Calculated properties

compound & symmetry & case & method & remark & surface formation energy [J m-2] \\
\hline
Ca2Mg3Y(110) surface & P4/mmm & film thickness 5.4 Å & HSE06 & doubtful: it includes the strain energy of another functional's geometry & 0.7 \\
PuPt2Si2(100) surface & P4/nmm & film thickness 8.4 Å & MACE-MPA-0 (machine-learned potential) & not the ground state & 1.2 \\
Mg2ZrIr3(010) surface & Cmmm & film thickness 20.1 Å & r²SCAN+SOC & - & 2.3 \\
CsVCl6 & F-43m & (110) surface, 7.1 Å film & r²SCAN+SOC & doubtful: it includes the strain energy of another functional's geometry & 0.1 \\